an O dangling bond (backed by one Al) with F in place of the O near the interface of amorphous Al2O3 on monolayer WSe2, 1.2 Å into the amorphous Al2O3 from interface 2
functional: HSE06+D3(BJ)
remark: one site in one model; the defect moves or rebonds away from this site; includes a wider rearrangement of the stack; not checked against measurements
passivation reaction energy (negative if exothermic) exchanging atoms with F2 molecules and O2 molecules (Fermi level at mid-gap of monolayer WSe2): -1.27 eV